formula & system & theory & remark & change in the vacuum level difference across the slab relative to the undoped slab (positively polarised face minus negatively polarised face) [eV] \\
\hline
a free-standing (001) film of 6 cation layers cut from polar orthorhombic (Pca21) HfO2 & polar axis c, 1×2 cell, with 2 × (OH⁻ added on the positive face and H⁺ added on the negative face), doped with 1 Ta for Hf and 1 N for O per 52 Å² cell, dopants in the outermost cation layer at the polarization's negative face & r2SCAN+rVV10 & not checked against measurements; includes a lasting rearrangement of the host; sensitive to the arrangement of H & -1.50 \\
a free-standing (001) film of 6 cation layers cut from polar orthorhombic (Pca21) Hf0.5Zr0.5O2 & polar axis c, Hf and Zr in alternate planes, 1×2 cell, with 2 × (OH⁻ added on the positive face and H⁺ added on the negative face), doped with 2 La for Hf and 1 O vacancy per 53 Å² cell, dopants in the outermost cation layer at the polarization's negative face & PBEsol on r2SCAN+rVV10 geometries & not checked against measurements; sensitive to the arrangement of H & 0.34 \\
isolated slab with 6 metal-atom layers built from bulk ferroelectric Pca21 HfO2 in the (001) orientation & polar axis [001], 1×2 slab with 2 OH⁻ added to the positively poled face and 2 H⁺ to the negatively poled face, 2 Hf replaced by La and 1 O removed per 52 Å² cell, La in the outermost cation layer of the positively poled face & r2SCAN on r2SCAN+rVV10 geometries & not checked against measurements; sensitive to the arrangement of H & -0.35 \\
isolated slab with 6 metal-atom layers built from bulk ferroelectric Pca21 HfO2 in the (001) orientation & polar axis c, 1×2 cell, with 2 × (OH⁻ added on the positive face and H⁺ added on the negative face), doped with 1 Nb for Hf and 1 N for O per 52 Å² cell, dopants in the outermost cation layer at the polarization's positive face & LDA on r2SCAN+rVV10 geometries & not checked against measurements; includes a lasting rearrangement of the host; sensitive to the arrangement of H & -0.55 \\
isolated slab with 6 metal-atom layers built from bulk ferroelectric Pca21 ZrO2 in the (001) orientation & polar axis [001], 1×2 slab with 2 OH⁻ added to the positively poled face and 2 H⁺ to the negatively poled face, 2 Zr replaced by Al and 1 O removed per 53 Å² cell, Al in the outermost cation layer of the positively poled face & r2SCAN on r2SCAN+rVV10 geometries & not checked against measurements; includes a lasting rearrangement of the host; sensitive to the arrangement of H & 0.04 \\
isolated slab with 6 metal-atom layers built from bulk ferroelectric Pca21 ZrO2 in the (001) orientation & c as the polar axis, 1×2 supercell of area 53 Å², positive and negative faces capped with 2 OH⁻ and 2 H⁺ respectively, 1 Zr replaced by Ge in the cation layer nearest the positive face & LDA on r2SCAN+rVV10 geometries & not checked against measurements; sensitive to the arrangement of H & -0.09 \\
isolated slab with 6 metal-atom layers built from bulk ferroelectric Pca21 ZrO2 in the (001) orientation & polar axis along c, 1×2 cell of 53 Å² with 1 Sr on Zr sites in the middle layers, 1 O vacancy, and 2 each of OH⁻ added on the positive face and H⁺ on the negative face & LDA on r2SCAN+rVV10 geometries & not checked against measurements; sensitive to the arrangement of H; its sign can depend on which middle layer the dopants took & -1.35 \\
isolated slab with 6 metal-atom layers built from bulk ferroelectric Pca21 HfO2 in the (001) orientation & polar axis along c, 1×2 cell of 52 Å² with 1 Mg on Hf sites in the middle layers, 1 O vacancy, and 2 each of OH⁻ added on the positive face and H⁺ on the negative face & r2SCAN on r2SCAN+rVV10 geometries & not checked against measurements; the doped film is only metastable; sensitive to the arrangement of H; its sign can depend on which middle layer the dopants took & -0.02 \\